Calculated properties

1. Rb2PbO3 (100) surface [No. 62], t_film = 9.1 Å: DFT-HSE06 calculated minimum vertical band gap 1.747 eV
2. SrCa2Te3 [No. 164]: HSE12s+SOC calculated minimum vertical band gap 3.141 eV, hole conductivity effective mass (directional harmonic mean) 0.311 mₑ